Simulation summary

Crystal, Space group, Method, Specific surface energy [J m⁻²]
Ga2Ti5N3 (10-11) surface, "R-3m, rhombohedral", r2SCAN, 2.0